Simulation summary

We ran r2SCAN+rVV10 on the (010) surface of orthorhombic Th3AuAsSe [No. 44] and found that its work function is 3.20 eV.
When the (10-10) surface of Fe5Co2 [R-3m] is calculated with r2SCAN, the work function is 4.14 eV.
When the (131) surface of Ni5Si [Cmmm] is calculated with r2SCAN, the work function is 5.00 eV.
When the (100) surface of cubic NiGa [No. 198] (non-spin-polarized) is calculated with r2SCAN, the work function is 4.47 eV.